Computed values

## PdZn$_{8}$ (I4/mmm, No. 139), (110)-oriented surface, 11.5 Å thin film
PBEsol results
specific surface energy: 1.23 J m⁻²

## B1 AmP, (001)-oriented surface, 8.4 Å thin film
LDA results
specific surface energy: 1.03 J m⁻²

## BGaInP$_{3}$ (Cm, No. 8), (010)-oriented surface, 9.1 Å thin film
LDA results
remark: doubtful: it includes the strain energy of another functional's geometry
specific surface energy: 0.79 J m⁻²

## Ta2Ge (I4/mcm), (101) surface, 10.0 Å film
HISS results
remark: doubtful: it includes the strain energy of another functional's geometry
specific surface energy: 2.43 J m⁻²

## Ga$_{2}$Ir$_{2}$MgSc (P$\bar{3}$m1, No. 164), (11$\bar{2}$0)-oriented surface, 6.5 Å thin film
HSE06 results
remark: doubtful: it includes the strain energy of another functional's geometry
specific surface energy: 1.71 J m⁻²

## La$_{2}$MgY (P4mm, No. 99), (110)-oriented surface, 10.4 Å thin film
HISS results
remark: doubtful: it includes the strain energy of another functional's geometry
specific surface energy: 0.80 J m⁻²

## RbCrCl3 (C2/c), (100) surface, 12.0 Å film
HSEsol results
remark: not the ground state; doubtful: it includes the strain energy of another functional's geometry
specific surface energy: 0.12 J m⁻²

## BaAg2Al (P63/mmc), (10-10) surface, 11.9 Å film
PBEsol results
specific surface energy: 0.96 J m⁻²